Crystal & System & Method & d$_{min}$(H–N), q = +1 [angstrom] & d$_{min}$(H–Si), q = -1 [angstrom] \\
\hline
β-silicon nitride & H$_{i}$ center & HSE06 & 1.09 & 1.60 \\
sinoite (disilicon dinitride oxide) & H$_{i}$ center & DD-RSH-CAM & 1.02 & 1.52 \\